Computed values

Calculations on the removal of one surface atom as GeH2(g) on Ge(111) with a full top-site H termination (one H per top Ge atom) after adsorbing 4.8 H per nm² (1.25 nm² supercell) with RPBE//r2SCAN+rVV10 (remark: not checked against measurements; a rebuilt layer, which a real surface needn't reach; an upper bound) yield a ΔE_rem (minimum over sites found, any ligands supplied by the surface) of 1.79 eV.

Calculations on mercury-doped GaSb (F-43m) with a dopant concentration of 5.5×10²⁰ atoms/cm³ (3.12% of the gallium replaced) (ordered neutral dopants, r2SCAN+rVV10 lattice parameters of the pristine host, spin-orbit coupling neglected) with r2SCAN meta-GGA (remark: the same calculation in HSE06 missed its lab check) yield a doping-induced increase in optical bandgap of 0.410 eV, a hole conductivity effective mass of 0.322 m0 and an unscreened plasma frequency of 1.53 eV.

With DFT (PBEsol), we obtain for the hcp Ru(0001) / 4 atomic planes of hcp Ti(0001) / CsCl-type RuAl(110) junction (bottom layer first, near-coincidence cell with 12, 10 and 6 surface unit cells, strain no more than 3.7%, twist angles between neighbouring crystals' close-packed directions θ1 = 27°, θ2 = 21°) (remark: the same calculation in r2SCAN missed its lab check; an idealized interface) a work of adhesion (between the lower Ru and the Ti) of 5.37 J/m² and a work of adhesion of the interface between Ti and the upper RuAl of 4.74 J m-2.

With PBEsol ΔSCF on r2SCAN+rVV10 geometries, we obtain for a surface Mg atom (bonded to 5 O, and to F of the adsorbate; 1.1 Å below the adsorbate-free surface's top heavy atom; Mg-O 1.99 to 2.16 Å, Mg-adsorbate F 1.96 Å) beside reacted WF6 (split into F5OW (with O from the slab, with no bond to the surface) and F (on Mg)) on hydroxyl-terminated MgO(111) with 13.1 bridging OH groups per square nanometer (areal coverage of 1.09 per square nanometer) (remark: its lab check passed, but had no case like this; other products may be lower) a ΔBE(Mg 2p3/2) vs. the substrate peak of 0.37 eV.

With rev-vdW-DF2, we obtain for the surface reaction Al(N(CH3)2)2(ads) + RuCl2(CO)3(ads) → Al(N(CH3)2)2Cl(ads) + RuCl(CO)3(ads) on Al/Ru-terminated RuAl(110) (remark: the barrier may be too low, as DFT didn't follow the whole path) a dTS(Ru-Cl), breaking bond of 2.42 Å, a r(Al···Cl) of the newly forming bond in the transition structure of 3.39 Å, an imaginary frequency of the transition state (magnitude, rigid slab) of 96 1/cm, a net adsorbate charge at the transition state from Bader analysis of -2.42 e and a zero-point energy contribution to the forward activation barrier of -0.02 eV.

With harmonic transition-state theory on optB88-vdW//rev-vdW-DF2, we obtain for the reaction Rh(acac)(CO)2* + O* → Rh(CH3C(O)CHC(CH2)O)(CO)2* + OH* on Rh(211) precovered with 7.9 O per nm² (1.78 nm² cell, acac: acetylacetonate) (remark: the same calculation in rev-vdW-DF2 missed its lab check on clean surfaces' barriers; the surface itself rearranges; the layer rearranges into a higher form than its reference, and a lower one may exist; the barrier may be too high, as the path starts above the reactants' lowest state; may be too fast, as any rise to the separated fragments isn't counted) a log10 of the forward rate constant in s⁻¹ at 200 °C, per site at unit coverages of -5.2, a log10 of the forward rate constant in s⁻¹ at 300 °C, per site at unit coverages of -2.3 and a log10 of the forward rate constant in s⁻¹ at 400 °C, per site at unit coverages of -0.1.

With HSE06 hybrid DFT, we obtain for the fluorine-zinc pair (F_{O}–Zn_{In}) in bixbyite indium oxide (Ia-3, No. 206) (charge +1, spin 1/2, on the In site with 6 O at a mean 2.19 Å, about C1 symmetry, nucleus: Zn with 5 O at 2.04 to 2.12 Å, part of the defect, 2.06 Å from the atom with the most spin) (remark: the isotropic part lacks core polarization) a principal component of A(⁶⁷Zn) with the smallest absolute value of -54.7 MHz, an intermediate-magnitude principal value of the ⁶⁷Zn hyperfine tensor of -58.7 MHz and a largest-magnitude principal value of the ⁶⁷Zn hyperfine tensor of -69.6 MHz.

Calculations on an O atom (bonded to 3 In and 1 Zn; 3.53 Å from the defect) at interstitial H (charge -1; as H on metal; nearest metals In at 1.8 Å, Zn at 2.5 Å, Zn at 2.6 Å, Zn at 2.7 Å and Zn at 3.2 Å) in amorphous In-Zn oxide (In:Zn = 1:3) with r2SCAN meta-GGA (remark: such values missed their lab check; a learned potential made the glass; usually not the lowest form at this charge) yield a ¹⁷O C_Q of -2.57 MHz and a η (EFG) of 0.43.

Calculations on a complex of a phosphorus dopant on a silicon site and a vanadium dopant on a silicon site in 4H-silicon carbide (4H polytype, charge +1, spin 1/2, on the quasi-cubic site of Si and the quasi-cubic site of Si, about C1 symmetry, nucleus: V with 4 C at 1.95 to 2.00 Å, part of the defect and with the most spin) with DD-PBE0 on HSE06 geometries yield a net unpaired spin inside the atomic Voronoi polyhedron of 0.980 electrons.

With PBE0-D3(BJ)//ωB97X-D3(BJ), we obtain for gaseous Cu(MeCp)2 (name: bis(methylcyclopentadienyl)copper) (remark: not checked against measurements; a ground state's spin is unsure) an IE_ad of 6.44 eV.

With HISS, we obtain for a tantalum dopant on an aluminum site in w-aluminum nitride (spin magnetic moments of 0 and 1 μB in charge states +2 and +1, respectively) (remark: such values missed their lab check) a ΔE_rel at q = +2, initial geometry q = +1 of 0.93 eV, a S (q = +2, from the q = +1 geometry) of 19, an effective harmonic phonon energy of the q = +2 potential energy curve in the +2/+1 configuration coordinate diagram of 41 meV, a ΔE_rel at q = +1, initial geometry q = +2 of 0.89 eV, a S (q = +1, from the q = +2 geometry) of 20 and an effective harmonic phonon energy of the q = +1 potential energy curve in the +2/+1 configuration coordinate diagram of 38 meV.

Calculations on an N vacancy with added 2 F near the interface of SiO2 on GaN(1-100) (0.5 Å into the GaN from interface 1) with HSE06 hybrid DFT (remark: one site in one model; its depth differs with its charge; not checked against measurements) yield a total detachment energy of 2 F to free atoms at unchanged charge state -1 of 9.79 eV and a binding energy of 2 F atoms with respect to free atoms, positive for bound, Fermi level at the GaN conduction-band edge of 9.79 eV.

With HSE06 hybrid DFT, we obtain for the polar Pca2₁ phase of Hf0.25Zr0.75O2 with 12.5 cat.% Sc and compensating vacancies on 3.12% of O sites (no applied stress, random alloy modelled by one Zr21Hf7Sc4O62 SQS, single-domain, axis convention: 1 the longest axis, 3 parallel to P on the fluorite-referenced branch) (remark: not checked against measurements; the polar phase is strongly distorted) a piezoelectric modulus d31 of 0.9 pm/V, a piezoelectric modulus d32 of -3.6 pm/V, a piezoelectric modulus d15 of -0.5 pm/V and a piezoelectric modulus d24 of 9.2 pm/V.

Calculations on interstitial chromium diffusion in argutite (germanium dioxide) (path: the lowest for long-range travel along one line, charge +3) with r2SCAN meta-GGA (remark: a rival form or path lies close; the supercell may bias an open shell's anisotropy; not checked against measurements) yield a minimum eigenvalue of ΔPij = Pij(saddle) − ⟨Pij(ground state)⟩, averaged over orientations, P being the elastic dipole tensor (positive for expansion) of -10.7 eV, an intermediate principal value of the saddle-point elastic dipole tensor relative to the orientation-averaged ground state (positive = expansive) of 6.6 eV and a largest principal value of the saddle-point elastic dipole tensor relative to the orientationally averaged ground-state dipole tensor (positive for lattice expansion) of 16.1 eV.

Calculations on the gas-phase abstraction Al(CH3CH(CH3)O)(CH3)2 + CF3 → Al(CH3CH(CH2)O)(CH3)2 + CHF3 with PBE0-D3(BJ)//ωB97X-D3(BJ) (remark: the same calculation in ωB97M-V missed its lab check on activation energies) yield an enthalpy of activation at 298 K (doublet pathway, from separated reactants) of 17.4 kJ/mol.

Calculations on the aqueous reaction H2O2 + Si(OH)3(Si(OH)3) → H2O + Si(OH)3(OSi(OH)3) (undissociated species, c = 1 mol/L, pure H2O as implicit solvent only) with PBE0-D3(BJ)/SMD//B3LYP-D4 (remark: checked against only a few measurements) yield a ΔG_rxn at 25 °C of -564.5 kJ/mol.